{"formula": "the reaction CH3OH* → CH2OH* + H* on Rh(211) precovered with 1.7 acac per nm²", "case": "1.78 nm² cell, acac: acetylacetonate", "xc": "harmonic transition-state theory on rev-vdW-DF2", "remark": "this method missed its lab check on clean surfaces' barriers; the barrier may be too high, as the path starts above the reactants' lowest state; any barrier to entering the layer is left out", "log10 of the unblocked reaction probability per gas-surface encounter at 300 °C (no blocking by the layer)": -0.4}
{"formula": "the reaction Ru(chd)(CO)3* → Ru(chd)(CO)2* + CO* on Ru(10-15) precovered with 1.2 chd per nm²", "case": "1.69 nm² cell, chd: 1,3-cyclohexadiene", "xc": "harmonic transition-state theory on optB88-vdW//rev-vdW-DF2", "remark": "the same calculation in rev-vdW-DF2 missed its lab check on clean surfaces' barriers; may be too fast, as any rise to the separated fragments isn't counted", "log10 of the unblocked reaction probability per gas-surface encounter at 300 °C (no blocking by the layer)": 0.0}
{"formula": "the reaction MoCl4* → MoCl3* + Cl* on Mo(110) precovered with 10.7 NH per nm²", "case": "1.12 nm² cell", "xc": "harmonic transition-state theory on rev-vdW-DF2", "remark": "this method missed its lab check on clean surfaces' barriers; may be too fast, as any rise to the separated fragments isn't counted", "log10 of the unblocked reaction probability per gas-surface encounter at 300 °C (no blocking by the layer)": 0.0}
{"formula": "reaction Ir(CH2CHCHCH2)(Cp)* → Ir(cyclo[CCHCHCHCH])(CH2CHCHCH2)* + H* on Ir(211) precovered with 7.7 NH per nm²", "case": "A = 1.82 nm²", "xc": "harmonic transition-state theory on RPBE//rev-vdW-DF2", "remark": "any barrier to entering the layer is left out; may be too fast, as any rise to the separated fragments isn't counted", "log10 of the unblocked reaction probability per gas-surface encounter at 300 °C (no blocking by the layer)": -23.7}